First-principles data

PW91 gives InB2P3 (space group Cmcm) (remark: doubtful) an electronic DOS in a window of about ±0.4 eV centered on the Fermi energy of 0.267 states/eV per atom. DFT-PBE predicts that Fe3Co2Pt intermetallic (space group Imma) (+0.5% biaxial strain in the (001) plane) has a longest Co–neighbour distance in the first coordination sphere of 2.820 angstrom and a strain along the (001) plane normal of -0.525 %.